Simulation summary

compound & system & functional & remark & vibrational frequency in the harmonic approximation [1/cm] & harmonic wavenumber with deuterium substituted for hydrogen [1/cm] \\
\hline
Q³ α-cristobalite SiO₂(101) surface (4.9 SiOH nm⁻²) & band of the Si-O stretch of O bonded to Hf and Si (mixed with the Hf-O stretch of O bonded to Hf and Si; one mode per cell) at the reacting site before the step O-HfBr3* + NH3 → O-HfBr2(NH2)* + HBr (earlier: HfBr4 binds at O-H and loses Br as HBr), 1.6 nm² supercell & r2SCAN+rVV10 & such values missed their lab check in r2SCAN+rVV10 & 1024 & 1026 \\